## LaBa2AsO6 [Fm-3m]
evGW0@r²SCAN results
calculated band-gap energy: 6.0 eV

## chalcopyrite CuBSe2 [I-42d], +0.5% biaxial strain in the (001) plane
HSE06 hybrid DFT results
calculated band-gap energy: 2.4 eV